alpha-quartz SiO2 (space group P3221), Ga on Si's site next to interstitial Cu, charge +1, spin 1/2, about C1 symmetry, nucleus: Cu with 4 O at 1.85 to 2.37 Å, part of the defect and with the most spin; r²SCAN on HSE06 geometries (remark: not checked against measurements); ⁶³Cu quadrupole coupling constant C$_{Q}$: 61.3 MHz